First-principles data

Calculations on TS4 for the aqueous cleavage of the Si-N bond in the SiF3-N(SiH3)2 cluster model of silicon nitride by H3PO4 (2 further explicit waters, etchant at 1 mol/L, associative path; at this point: Si-O forms) with ωB97M-V/SMD//B3LYP-D4 yield a Si-N Wiberg bond order (bond to the leaving group) of 0.51, an intrinsic atomic orbital charge on the central Si of 1.97 e, an intrinsic atomic orbital charge on the leaving N of -1.10 e and a Si-O Wiberg bond order (forming bond) of 0.08.

With optB88-vdW//rev-vdW-DF2, we obtain for the elementary step Hf(NH2)F3* → Hf(NH)F3* + H* at the Hf/N-terminated (100) surface of HfN (remark: the same calculation in rev-vdW-DF2 missed its lab check; the barrier may be too low, as DFT didn't follow the whole path) an activation barrier from the adsorbed reactant of 1.00 eV.